Formula; Space group; Theory; Result
Ti2Th2Sb2O3; I4/mmm; r²SCAN; volume 18.3 Å³/atom
LuKTe2; R-3m; HSE; calculated least direct gap 3.16 eV